Computed values

crystal & space group & system & method & average volume per atom [Å^3/atom] \\
\hline
triclinic ordered MgAu$_{2}$Se$_{1.5}$S$_{2.5}$ & P1 & - & PET-OMat-S (machine-learned potential) & 21 \\
tetragonal ordered KNa$_{0.5}$Li$_{0.5}$Te & P-4m2 & - & PBEsol & 32 \\
Rb2HOBr & P21/m & -0.5% uniaxial strain along [001] & rMS-RPBEl & 31 \\
wurtzite AlP & - & under an applied pressure of 2 GPa & PBEsol+D3 & 20 \\